{"compound": "SrCu2Zn", "space_group": "Pmmn, orthorhombic", "method": "r2SCAN", "electron occupation of the 3d subshell per copper atom": 9.8, "occupied Cu 3d band centre relative to EF [eV]": -3.16, "electron occupation of the 3d subshell per zinc atom": 10, "occupied Zn 3d band centre relative to EF [eV]": -7.42}
{"compound": "Pb2SnO4", "space_group": "P42/mbc, tetragonal", "method": "r2SCAN", "avg. Bader charge (Pb) [e]": 1.30, "avg. Bader charge (Sn) [e]": 2.53, "avg. Bader charge (O) [e]": -1.28}